Calculations on SiHMe3 adsorbed on bare Cu(111) (coverage 1.14 per nm², intact) with rev-vdW-DF2 yield a shortest bond from adsorbate H to surface Cu of 1.73 angstrom.